Sr2CdS3 (space group P-3m1) / r2SCAN meta-GGA / calculated Eg (direct) 2.91 eV